Computed values

When hexagonal Laves phase V2Zr is calculated with hybrid DFT (HSE06) (remark: doubtful: it relaxed to a cell whose proportions differ from the given one's by over 8%), the density of states within about 0.4 eV of the Fermi level is 0.914 states/eV per atom.
We ran MS1 on cubic Al7Cr [Fm-3m, No. 225] and found that its density of states within about 0.4 eV of the Fermi level is 0.399 states/eV per atom, its spin polarisation near the Fermi level is 3.67 % and its largest spin moment on one atom is 3.325 μB.
We ran rVV10 on a neutral Cd-site vacancy (V_Cd) (site 4 of 6) in rhombohedral Cd6S4Se3Zn [R3m, No. 160] (42-atom simulation cell, with respect to the elemental phases) (remark: doubtful: it includes the strain energy of another functional's geometry) and found that its formation energy is 3.53 eV.
When a neutral O vacancy (site 2 of 4) in CaMnGe2O7 [C2] (33-atom cell) is calculated with PBEsol+U, the net spin moment of the cell is 11 μB and the largest spin moment on one atom is 3.822 μB.